DFT results

Calculations on Sn$_{2}$PtS$_{3}$Te$_{3}$ (P3m1, No. 156) with HSE06 (remark: doubtful: it includes the strain energy of another functional's geometry) yield a formation energy of -0.25 eV atom⁻¹.